We ran r²SCAN+rVV10 on ThTeCl2 (Cmc21) and found that its calculated band gap is 1.9 eV.
When Sn2RhCa (Cmcm) is calculated with GGA-PBE, the calculated band gap is 0.0 eV.
We ran r²SCAN on CaLi3F5 (Immm) and found that its calculated band gap is 8.2 eV.
When PtCo2Fe (P4/mmm) is calculated with r²SCAN, the calculated band gap is 0.0 eV.